DFT results

* CsScS2 (space group P63/mmc): PET-MAD-S 1.6 (machine-learned potential) shear modulus (Hill average) 28.16 GPa, Young's modulus (Hill average) 71.05 GPa, elastic constant C11 87.00 GPa, elastic constant C12 31.48 GPa, elastic constant C13 25.25 GPa, elastic constant C33 110.6 GPa
* ordered V3Mo1.5W0.5 (space group Amm2): PET-OMAD-S (machine-learned potential) shear modulus (Hill average) 40.68 GPa, Young's modulus (Hill average) 114.5 GPa, highest zone-centre vibration of the computed cell 278.9 cm⁻¹, energy of mixing from V3W2 and V3Mo2 in the I4/mmm structure 1.048 meV/atom, Poisson's ratio (Hill average) 0.407, longitudinal speed of sound in a polycrystal 5.281 km/s